Simulation summary

Within r2SCAN+rVV10, ordered Mn8Sn0.5Ge0.5 in C2/m is found to have a density of electronic states g(E) within roughly 0.4 eV on either side of the Fermi level of 1.085 states/eV per atom. Within WC, SrPb3 in R-3m is found to have a density of electronic states g(E) within roughly 0.4 eV on either side of the Fermi level of 0.504 states/eV per atom. FePb2C6As6 in P-31m was studied in rVV10, where its density of electronic states g(E) within roughly 0.4 eV on either side of the Fermi level equals 0.525 states/eV per atom. Within r²SCAN, SnSTe in F-43m (keeping the ReSTe lattice) is found to have a density of electronic states g(E) within roughly 0.4 eV on either side of the Fermi level of 0.266 states/eV per atom. Ag2CuAsS4 in Aem2 was studied in GGA-PBEsol, where its density of electronic states g(E) within roughly 0.4 eV on either side of the Fermi level equals 0.507 states/eV per atom and its total energy with respect to the I-4-ordered phase equals 70.69 meV per atom. Ag5Al6 in Immm (keeping the Ir5Al6 lattice) was studied in GGA-PBEsol, where its density of electronic states g(E) within roughly 0.4 eV on either side of the Fermi level equals 0.241 states/eV per atom. Al2B6P2Sb5As in Cm was studied in MS-B86bl, where its density of electronic states g(E) within roughly 0.4 eV on either side of the Fermi level equals 0.095 states/eV per atom. Bi8O8Te3S in P4/mmm was studied in GGA-PBEsol, where its density of electronic states g(E) within roughly 0.4 eV on either side of the Fermi level equals 0.043 states/eV per atom.